formula  symmetry  system  theory  remark  result  observed
BeCu3S4  P-43m  -  DFT (r2SCAN)  -  DOS near E_F (about ±0.4 eV) 0.588 states/eV per atom; BeS–CuS mixing energy (F-43m endmembers as reference) 30.88 meV/atom  -
TaMnIrRh  I-4m2  -  DFT (LDA)  -  DOS near E_F (about ±0.4 eV) 0.871 states/eV per atom; maximum spin magnetic moment on a single atom 2.576 μB  -
Sc5ZrRh6  Cmmm  -  PET-OMAD-S (machine-learned potential)  -  cell volume per atom 16 Å³ per atom  -
Mo3VSe8  Pmm2  S substituting for Se (site 2 of 4), 3.12% S  r²SCAN+D3(BJ)  -  DOS near E_F (about ±0.4 eV) 0.330 states/eV per atom  -
beta-Ta2N  -  Ru on the Ta site, 1 in every 18 substituted  optB88-vdW  doubtful: it includes the strain energy of another functional's geometry  ΔE_sub 2.0 eV  -
Rh  R-3m  -  rev-vdW-DF2  -  DOS near E_F (about ±0.2 eV) 1.500 states/eV per atom; average Fermi velocity 4.084 10⁵ m/s  -
V2O3(100) surface  C2/m  14.9 Å thick film  DFT (r2SCAN)  -  vacuum work function 4.9 eV  V2O3 (R-3c): work function 4.9 eV (photoemission spectroscopy)
Zr5GaSn3  P63/mcm  Ta on the Zr site (8-fold site), 1 in every 20 substituted  DFT (r2SCAN)  -  DOS near E_F (about ±0.4 eV) 0.566 states/eV per atom  -
CaCo4Sn6  -  slab model of the (001) surface, ≈9-Å-thick layer, indices in the ordered crystal's lattice basis  DFT-PBEsol  -  length of lattice vector a 6.626 angstrom; average nearest-neighbor distance ⟨d_NN⟩ 2.564 angstrom; thickness between the outermost atoms 8.830 angstrom  -
Zr2Si  I4/mcm  Li on the Zr site, 1 in every 16 substituted  DFT (r2SCAN)  -  length of lattice vector a 6.606 angstrom; c lattice constant 5.307 angstrom; average distance from the dopant site to its 15 nearest neighbors 3.217 angstrom; per-atom volume change ΔV/V_0 -0.491 %  -
Cr2Pd6Ni(010) surface  Fmmm  11.1 Å thick film  DFT-PBEsol  not the ground state  total magnetic moment per atom 0.6 μB/atom  -
VMo4Ge3  I4/mcm  (101) surface, 4.3 Å film  hybrid DFT (HSE06)  doubtful: it includes the strain energy of another functional's geometry  specific surface energy 1.8 J/m2  -
BaPbSn2O6  P4/mmm  -  DFT-PBEsol  -  cell volume per atom 14 Å³ per atom  -
Li4SeO5(001) surface  C2/c  3.9 Å thick film  hybrid DFT (HSE06)  -  calculated band gap 4.8 eV  -
Mg3Zn4Se7  R3m  Al on the Zn site (site 3 of 4), 25% Al substitution  DFT (r2SCAN)  -  calculated widest DOS gap near the Fermi level E_F 1.633 eV; calculated energy gap between occupied and unoccupied states 0.000 eV  -
ordered Ba0.25Ca0.75Se  P4/mmm  neutral Ca vacancy defect (site 2 of 2), 32 atoms/cell  r²SCAN+D3(BJ)-ATM  doubtful: the moment doesn't fit the electron count, so bands are partly filled on this k-mesh  total spin moment per cell 1.482 μB; maximum spin magnetic moment on a single atom 0.270 μB  -
YRuGa3  Pm-3m  -  r²SCAN+rVV10  -  DOS near E_F (about ±0.4 eV) 0.390 states/eV per atom  -
MoNiP  P-62m  -  BEEF-vdW  -  E_f -0.6 eV per atom  -
NbAu8  I4/mmm  -  DFT (r2SCAN)  -  DOS near E_F (about ±0.4 eV) 0.633 states/eV per atom  -
MgNi2AuN  P4/mmm  -  hybrid DFT (HSE06)  -  bulk elastic modulus 160 GPa  -
Pt3PdNi7  P1  neutral Pt vacancy (site 2 of 3), 33-atom cell, from the pure elements  DFT (LDA)  doubtful: it includes the strain energy of another functional's geometry  E_f 2.6 eV  -
Au4AgCu2Sn5  P3m1  -  DFT (r2SCAN)  -  DOS near E_F (about ±0.4 eV) 0.363 states/eV per atom  -
MgLaY(100) surface  I4mm  5.6 Å thick film  hybrid DFT (HSE06)  -  DOS near E_F (about ±0.2 eV) 0.954 states/eV per atom  -
HfZr2S3Se3  R3  atomically thin sheet, number of layers: 2  r²SCAN+D3(BJ)  doubtful  electron affinity (EA) 5.2 eV  -
AuAg4In  C2/m  (100) surface, 13.0 Å film  hybrid DFT (HSE06)  -  calculated band gap 0.0 eV  -
Ba4ScBi3O12  Im-3m  Pb on the Bi site, 1 in every 6 substituted  hybrid DFT (HSE06)  doubtful: the cells may differ in a second way, such as a distortion that only some of them made, so their differences needn't come from the stated change  DOS near E_F (about ±0.4 eV) 0.085 states/eV per atom  -
Ru3CoNiAl5  P4mm  (110) surface, 8.3 Å film  MACE-MPA-0 (machine-learned potential)  -  specific surface energy 2.1 J/m2  -
SrAuBi  F-43m  neutral Sr vacancy defect, 24 atoms/cell  AM05  -  DOS near E_F (about ±0.4 eV) 0.413 states/eV per atom  -
ordered GaP0.6Sb0.4  Imm2  -  DFT-PBEsol  without LO-TO splitting  highest phonon wavenumber at q = 0 (without LO–TO splitting) 368 cm-1  -
Sr5Sn2  -  (001) film, about 8 Å thick, with Al for the outermost Sn  DFT (r2SCAN)  -  DOS near E_F (about ±0.2 eV) 0.884 states/eV per atom  -
ScZrSi  P4/nmm  neutral Sc vacancy defect, 24 atoms/cell  DFT (r2SCAN)  -  DOS near E_F (about ±0.4 eV) 0.739 states/eV per atom  -
LaIr2GaGe  P4/nmm  neutral antisite Ga on the Ge sublattice, 30-atom cell, μ_i = μ_i(pure element)  DFT (r2SCAN)  -  E_f 0.1 eV  -